Compound	Case	Theory	Remark	Estimated residual outward kinetic energy of W after escape, for a recoil energy of 11.4 eV [eV]	Estimated residual outward kinetic energy of W after escape, for a recoil energy of 15.36 eV [eV]
(110) surface of tungsten, initially bare, with 4.7 hydrogen atoms added per square nanometer	recoil ejection of WH from the surface, kick along the outward normal to the group WH as a whole with ligands that it shared with its neighbours, which has 10 W-W, 1 W-H and 2 H-W bonds to the surface and whose W lies 1.11 Å below the highest atom, 0.85 nm² cell at 0 K	r²SCAN molecular dynamics	not checked against measurements	0.28	4.40